crystal & symmetry & theory & remark & result \\
\hline
Al7N2P4As & R3m & PBEsol & - & shear modulus (VRH average) 41.84 GPa; isotropic Young's modulus in the Voigt–Reuss–Hill (VRH) scheme 109.5 GPa; elastic tensor component C$_{11}$ 144.8 GPa; elastic tensor component C$_{12}$ 69.15 GPa; elastic tensor component C$_{13}$ 56.71 GPa; elastic tensor component C$_{33}$ 213.7 GPa \\
Ba$_2$Y$_2$O$_5$ (barium yttrium oxide) & Ima2 & MACE-MPA-0 (machine-learned potential) & - & shear modulus (VRH average) 37.65 GPa; isotropic Young's modulus in the Voigt–Reuss–Hill (VRH) scheme 98.23 GPa; highest phonon frequency at q = 0 for the cell used in the calculation 605.0 1/cm; Poisson's ratio ν$_H$ in the Hill approximation 0.305; polycrystalline P-wave velocity 5.124 km s⁻¹; polycrystalline transverse sound velocity 2.716 km s⁻¹ \\
Ga4Pb & I4/m & PET-OMat-S (machine-learned potential) & - & shear modulus (VRH average) 5.08 GPa; isotropic Young's modulus in the Voigt–Reuss–Hill (VRH) scheme 14.67 GPa; elastic tensor component C$_{11}$ 64.14 GPa; elastic tensor component C$_{12}$ 42.03 GPa; elastic tensor component C$_{13}$ 28.60 GPa; elastic tensor component C$_{33}$ 76.55 GPa \\
intermetallic MgLuAu$_2$Zn$_2$ & P$\bar{3}$m1 & PET-OMat-S (machine-learned potential) & - & shear modulus (VRH average) 31.78 GPa; isotropic Young's modulus in the Voigt–Reuss–Hill (VRH) scheme 84.46 GPa; elastic tensor component C$_{11}$ 154.3 GPa; elastic tensor component C$_{12}$ 87.42 GPa; elastic tensor component C$_{13}$ 49.22 GPa; elastic tensor component C$_{33}$ 97.75 GPa \\
CdPtSn & F-43m & PET-MAD-S 1.6 (machine-learned potential) & - & shear modulus (VRH average) 19.53 GPa; isotropic Young's modulus in the Voigt–Reuss–Hill (VRH) scheme 54.94 GPa; elastic tensor component C$_{11}$ 125.8 GPa; elastic tensor component C$_{12}$ 84.03 GPa; elastic tensor component C$_{44}$ 18.67 GPa; Poisson's ratio ν$_H$ in the Hill approximation 0.406 \\
ordered Cs$_{0.5}$K$_{0.5}$CdAs$_{0.75}$P$_{0.25}$ & Cm & PET-MAD-S 1.6 (machine-learned potential) & - & shear modulus (VRH average) 19.68 GPa; isotropic Young's modulus in the Voigt–Reuss–Hill (VRH) scheme 48.43 GPa; highest phonon frequency at q = 0 for the cell used in the calculation 267.5 1/cm; enthalpy of mixing ΔH$_{mix}$ from the P$\bar{3}$m1 end members CsKCd$_2$P$_2$ and CsKCd$_2$As$_2$ 2.426 meV atom⁻¹; Poisson's ratio ν$_H$ in the Hill approximation 0.230; polycrystalline P-wave velocity 3.510 km s⁻¹ \\
SrCu2Te2 & I4/mmm & PET-MAD-S 1.6 (machine-learned potential) & doubtful: the cell is unstable against strain in DFT & shear modulus (VRH average) 10.24 GPa; isotropic Young's modulus in the Voigt–Reuss–Hill (VRH) scheme 28.80 GPa; elastic tensor component C$_{11}$ 106.8 GPa; elastic tensor component C$_{12}$ 15.12 GPa; elastic tensor component C$_{13}$ 30.83 GPa; elastic tensor component C$_{33}$ 90.87 GPa \\
ordered HgS$_{0.25}$Se$_{0.25}$Te$_{0.5}$ & P$\bar{4}$2m & PET-MAD-S 1.6 (machine-learned potential) & - & shear modulus (VRH average) 12.42 GPa; isotropic Young's modulus in the Voigt–Reuss–Hill (VRH) scheme 34.05 GPa; elastic tensor component C$_{11}$ 52.56 GPa; elastic tensor component C$_{12}$ 39.82 GPa; elastic tensor component C$_{13}$ 39.26 GPa; elastic tensor component C$_{33}$ 52.78 GPa \\
Sc$_2$Zr$_3$N$_4$ (scandium zirconium nitride) & P$\bar{3}$m1 & PET-OMAD-S (machine-learned potential) & doubtful: the cell is unstable against strain in DFT & shear modulus (VRH average) 99.57 GPa; isotropic Young's modulus in the Voigt–Reuss–Hill (VRH) scheme 253.1 GPa; elastic tensor component C$_{11}$ 353.1 GPa; elastic tensor component C$_{12}$ 90.12 GPa; elastic tensor component C$_{13}$ 110.5 GPa; elastic tensor component C$_{33}$ 328.8 GPa \\
Al$_3$P$_2$As & I$\bar{4}$m2 & MACE-MPA-0 (machine-learned potential) & - & shear modulus (VRH average) 42.04 GPa; isotropic Young's modulus in the Voigt–Reuss–Hill (VRH) scheme 109.7 GPa; elastic tensor component C$_{11}$ 159.2 GPa; elastic tensor component C$_{12}$ 44.91 GPa; elastic tensor component C$_{13}$ 76.21 GPa; elastic tensor component C$_{33}$ 127.4 GPa \\
intermetallic TaVPt$_2$Al$_2$ & P$\bar{4}$m2 & vdW-DF3-opt2 & - & shear modulus (VRH average) 69.65 GPa; isotropic Young's modulus in the Voigt–Reuss–Hill (VRH) scheme 183.9 GPa; elastic tensor component C$_{11}$ 274.8 GPa; elastic tensor component C$_{12}$ 100.9 GPa; elastic tensor component C$_{13}$ 135.2 GPa; elastic tensor component C$_{33}$ 242.1 GPa \\
intermetallic AgRhCu$_3$ & P2/m & PET-OMat-S (machine-learned potential) & - & shear modulus (VRH average) 49.08 GPa; isotropic Young's modulus in the Voigt–Reuss–Hill (VRH) scheme 132.1 GPa; highest phonon frequency at q = 0 for the cell used in the calculation 244.8 1/cm; enthalpy of mixing ΔH$_{mix}$ from the R$\bar{3}$m end members Rh$_2$Cu$_3$ and Ag$_2$Cu$_3$ 83.14 meV atom⁻¹; Poisson's ratio ν$_H$ in the Hill approximation 0.345; polycrystalline P-wave velocity 4.609 km s⁻¹ \\
CoPt2Pd & P4/mmm & EAM (force field) & - & shear modulus (VRH average) 64.48 GPa; isotropic Young's modulus in the Voigt–Reuss–Hill (VRH) scheme 178.2 GPa; elastic tensor component C$_{11}$ 365.8 GPa; elastic tensor component C$_{12}$ 188.3 GPa; elastic tensor component C$_{13}$ 225.2 GPa; elastic tensor component C$_{33}$ 273.2 GPa \\
ordered Cd$_{0.5}$Zn$_{0.25}$Hg$_{0.25}$Te & Pm & PET-OMat-S (machine-learned potential) & - & shear modulus (VRH average) 14.89 GPa; isotropic Young's modulus in the Voigt–Reuss–Hill (VRH) scheme 39.25 GPa; highest phonon frequency at q = 0 for the cell used in the calculation 161.0 1/cm; enthalpy of mixing ΔH$_{mix}$ from the Pmc21 end members CdHgTe$_2$ and CdZnTe$_2$ 5.877 meV atom⁻¹; Poisson's ratio ν$_H$ in the Hill approximation 0.318; polycrystalline P-wave velocity 3.052 km s⁻¹ \\
RbRhSe$_2$ (rubidium rhodium selenide) & R$\bar{3}$m & PET-OMat-S (machine-learned potential) & - & shear modulus (VRH average) 26.62 GPa; isotropic Young's modulus in the Voigt–Reuss–Hill (VRH) scheme 67.73 GPa; elastic tensor component C$_{11}$ 104.8 GPa; elastic tensor component C$_{12}$ 28.22 GPa; elastic tensor component C$_{13}$ 30.40 GPa; elastic tensor component C$_{33}$ 66.66 GPa \\
Ga$_2$BNP$_2$ & Cm & PET-MAD-S 1.6 (machine-learned potential) & - & shear modulus (VRH average) 88.37 GPa; isotropic Young's modulus in the Voigt–Reuss–Hill (VRH) scheme 215.9 GPa; Poisson's ratio ν$_H$ in the Hill approximation 0.222; Vickers hardness predicted by an empirical model 13.34 GPa; polycrystalline P-wave velocity 7.445 km s⁻¹; polycrystalline transverse sound velocity 4.453 km s⁻¹ \\
intermetallic TiCuPtAl & F$\bar{4}$3m & PET-OMat-S (machine-learned potential) & - & shear modulus (VRH average) 38.54 GPa; isotropic Young's modulus in the Voigt–Reuss–Hill (VRH) scheme 107.0 GPa; elastic tensor component C$_{11}$ 248.2 GPa; elastic tensor component C$_{12}$ 78.52 GPa; elastic tensor component C$_{13}$ 153.5 GPa; elastic tensor component C$_{33}$ 174.3 GPa \\
ordered Cs$_{0.5}$Na$_{0.5}$InSi & P4mm & PET-MAD-S 1.6 (machine-learned potential) & - & shear modulus (VRH average) 10.90 GPa; isotropic Young's modulus in the Voigt–Reuss–Hill (VRH) scheme 27.91 GPa; elastic tensor component C$_{11}$ 43.48 GPa; elastic tensor component C$_{12}$ 17.68 GPa; elastic tensor component C$_{13}$ 12.69 GPa; elastic tensor component C$_{33}$ 25.78 GPa \\
ordered MgAu$_2$Se$_{0.5}$S$_{3.5}$ & P1 & PBEsol & - & shear modulus (VRH average) 28.06 GPa; isotropic Young's modulus in the Voigt–Reuss–Hill (VRH) scheme 74.08 GPa; highest phonon frequency at q = 0 for the cell used in the calculation 370.6 1/cm; enthalpy of mixing ΔH$_{mix}$ from the I41/a end members MgAu$_2$Se$_4$ and MgAu$_2$S$_4$ 2.363 meV atom⁻¹; Poisson's ratio ν$_H$ in the Hill approximation 0.320; polycrystalline P-wave velocity 3.877 km s⁻¹ \\
AuPbSb (gold lead antimonide) & F$\bar{4}$3m & PET-OMat-S (machine-learned potential) & - & shear modulus (VRH average) 7.11 GPa; isotropic Young's modulus in the Voigt–Reuss–Hill (VRH) scheme 20.46 GPa; elastic tensor component C$_{11}$ 82.72 GPa; elastic tensor component C$_{12}$ 41.89 GPa; elastic tensor component C$_{44}$ 2.85 GPa; Poisson's ratio ν$_H$ in the Hill approximation 0.439 \\
HgSnSe (mercury tin selenide) & P3m1 & r2SCAN & - & shear modulus (VRH average) 8.24 GPa; isotropic Young's modulus in the Voigt–Reuss–Hill (VRH) scheme 22.14 GPa; elastic tensor component C$_{11}$ 52.41 GPa; elastic tensor component C$_{12}$ 26.24 GPa; elastic tensor component C$_{13}$ 17.27 GPa \\
ZnHg3S4 & R3m & LDA & - & shear modulus (VRH average) 18.51 GPa; isotropic Young's modulus in the Voigt–Reuss–Hill (VRH) scheme 50.92 GPa; elastic tensor component C$_{11}$ 93.33 GPa; elastic tensor component C$_{12}$ 51.95 GPa; elastic tensor component C$_{13}$ 52.58 GPa; elastic tensor component C$_{33}$ 116.3 GPa \\
ZrSn$_3$O$_8$ (zirconium tin oxide) & Immm & PBEsol & - & shear modulus (VRH average) 88.48 GPa; isotropic Young's modulus in the Voigt–Reuss–Hill (VRH) scheme 230.5 GPa; highest phonon frequency at q = 0 for the cell used in the calculation 750.6 1/cm; enthalpy of mixing ΔH$_{mix}$ from the P42/mnm end members SnO$_2$ and ZrO$_2$ 21.20 meV atom⁻¹; Poisson's ratio ν$_H$ in the Hill approximation 0.302; polycrystalline P-wave velocity 6.972 km s⁻¹ \\
CaAg2S4 & I41/a & PBEsol & - & shear modulus (VRH average) 15.80 GPa; isotropic Young's modulus in the Voigt–Reuss–Hill (VRH) scheme 43.34 GPa; elastic tensor component C$_{11}$ 67.55 GPa; elastic tensor component C$_{12}$ 33.74 GPa; elastic tensor component C$_{13}$ 56.31 GPa; elastic tensor component C$_{33}$ 133.8 GPa \\